r2SCAN predicts that Al1 La1 O6 Sr1 Ti1 in F-43m has a mass density of 5.81 g/cm3, an energy relative to competing phases of 12 meV/atom and an atomisation energy per atom of 6.63 eV per atom. r2SCAN+rVV10 predicts that In2 Se5 in P21/m has a mass density of 5.19 g/cm3, an energy relative to competing phases of 50 meV/atom and an atomisation energy per atom of 3.12 eV per atom. r2SCAN predicts that C1 O1 Ti3 in P3112 has a mass density of 4.92 g/cm3, an energy relative to competing phases of 41 meV/atom, an atomisation energy per atom of 6.50 eV per atom and a DOS at EF of 0.65 per eV per atom. r2SCAN predicts that Na1 S4 Si1 Sr4 in Pban has a mass density of 3.28 g/cm3, an energy relative to competing phases of 25 meV/atom and an atomisation energy per atom of 4.43 eV per atom. r2SCAN gives Cu4 Hf3 O8 in R-3m a mass density of 7.32 g/cm3, an energy relative to competing phases of 196 meV/atom and an atomisation energy per atom of 6.13 eV per atom. r2SCAN gives dinickel trioxide (Ni2O3) in R-3 a mass density of 6.14 g/cm3 and an atomisation energy per atom of 4.65 eV per atom. Measurements on Ni2O3 (phase not stated) find a density of 4.84 g/cm³. r2SCAN gives Ba5 O2 Sb2 in Cmmm a mass density of 5.31 g/cm3 and an atomisation energy per atom of 4.30 eV per atom. r2SCAN predicts that ordered CsSr0.5Ca0.5Br3 in P21/c has a mass density of 3.72 g/cm3, an energy relative to competing phases of 1 meV/atom and an atomisation energy per atom of 3.59 eV per atom. r2SCAN gives Ca3 Mg22 Sc1 Y3 in R3m a mass density of 2.14 g/cm3, an energy relative to competing phases of 34 meV/atom, an atomisation energy per atom of 2.13 eV per atom and a DOS at EF of 0.73 per eV per atom. r2SCAN predicts that ordered Ba0.75Sr0.25Al2 in Pmm2 has a mass density of 3.70 g/cm3, an atomisation energy per atom of 3.34 eV per atom and a DOS at EF of 0.124 per eV per atom. r2SCAN predicts that Ga4 Ta1 Zr1 in C2/m has a mass density of 9.11 g/cm3, an energy relative to competing phases of 52 meV/atom, an atomisation energy per atom of 4.57 eV per atom and a DOS at EF of 0.25 per eV per atom. r2SCAN+U predicts that Mg3 Mn1 Ni4 O8 in I4/mmm has a mass density of 5.41 g/cm3 and an energy relative to competing phases of 16 meV/atom. r2SCAN gives Hf7 Pd35 Te12 in C2/m a mass density of 9.52 g/cm3, an energy relative to competing phases of 32 meV/atom, an atomisation energy per atom of 4.60 eV per atom and a DOS at EF of 0.44 per eV per atom. r2SCAN predicts that Co4 Ge1 Ni1 in C2/m has a mass density of 8.94 g/cm3, an atomisation energy per atom of 4.58 eV per atom and a DOS at EF of 0.597 per eV per atom. r2SCAN gives Al2 B1 Ca1 Nd1 Ru2 in I4mm a mass density of 5.49 g/cm3, an energy relative to competing phases of 46 meV/atom and a DOS at EF of 0.34 per eV per atom. r2SCAN predicts that Ca12 Cu1 Ir6 Mg5 O36 in P-1 has a mass density of 5.80 g/cm3, an energy relative to competing phases of 7 meV/atom and an atomisation energy per atom of 5.26 eV per atom. r2SCAN gives bismuth magnesium titanate (Bi2MgTiO6) in R3 a mass density of 7.72 g/cm3, an energy relative to competing phases of 14 meV/atom and an atomisation energy per atom of 5.05 eV per atom. r2SCAN+rVV10 gives BaLaSb in I4/mmm a mass density of 5.81 g/cm3, an energy relative to competing phases of 24 meV/atom, an atomisation energy per atom of 4.17 eV per atom and a DOS at EF of 0.93 per eV per atom. r2SCAN gives Co2 Si2 Zr1 in Pbcm a mass density of 6.77 g/cm3, an energy relative to competing phases of 132 meV/atom, an atomisation energy per atom of 5.51 eV per atom and a DOS at EF of 0.55 per eV per atom. r2SCAN gives Ag11 F72 I1 V12 in P2/m a mass density of 3.86 g/cm3, an energy relative to competing phases of 21 meV/atom and an atomisation energy per atom of 4.11 eV per atom. r2SCAN predicts that Co1 Fe3 in P4/mmm has a mass density of 8.21 g/cm3, an energy relative to competing phases of 5 meV/atom, an atomisation energy per atom of 4.81 eV per atom and a DOS at EF of 0.31 per eV per atom. r2SCAN gives O12 Te2 Ti3 in P312 a mass density of 5.05 g/cm3, an energy relative to competing phases of 75 meV/atom and an atomisation energy per atom of 5.22 eV per atom. r2SCAN+rVV10 gives Bi4Mg3Te9 in C2/m a mass density of 6.72 g/cm3, an energy relative to competing phases of 44 meV/atom and an atomisation energy per atom of 2.89 eV per atom. r2SCAN predicts that yttrium orthoaluminate (YAlO3) in Ia-3 has a mass density of 4.67 g/cm3, an energy relative to competing phases of 49 meV/atom and an atomisation energy per atom of 6.83 eV per atom. Measurements on YAlO3 (perovskite, Pnma) find a density of 5.35 g/cm³ (from unit-cell volume). r2SCAN+rVV10 gives As7 C1 F1 In8 S31 in P1 a mass density of 3.42 g/cm3, an energy relative to competing phases of 118 meV/atom and an atomisation energy per atom of 3.39 eV per atom. r2SCAN predicts that Ni7 Pd1 W2 in C2/m has a mass density of 12.41 g/cm3, an energy relative to competing phases of 39 meV/atom, an atomisation energy per atom of 5.29 eV per atom and a DOS at EF of 0.85 per eV per atom. r2SCAN gives SnGeO4 in I41md a mass density of 6.60 g/cm3, an energy relative to competing phases of 50 meV/atom and an atomisation energy per atom of 4.88 eV per atom. r2SCAN+rVV10 gives Bi14 Cs1 Ni14 Te4 Y16 in Pm a mass density of 7.81 g/cm3, an energy relative to competing phases of 36 meV/atom, an atomisation energy per atom of 4.63 eV per atom and a DOS at EF of 0.07 per eV per atom. r2SCAN predicts that As10 Ga8 Mg3 in P3m1 has a mass density of 4.74 g/cm3 and an atomisation energy per atom of 3.18 eV per atom. r2SCAN+rVV10 gives As1 Hg1 P1 in R3m a mass density of 6.85 g/cm3, an energy relative to competing phases of 63 meV/atom and an atomisation energy per atom of 2.39 eV per atom. r2SCAN+U gives Co2 Mn4 O11 in C2/c a mass density of 5.58 g/cm3 and an energy relative to competing phases of 43 meV/atom. r2SCAN predicts that HfZrTiSi4SbSe in Pmm2 has a mass density of 6.43 g/cm3, an energy relative to competing phases of 73 meV/atom, an atomisation energy per atom of 5.20 eV per atom and a DOS at EF of 0.28 per eV per atom.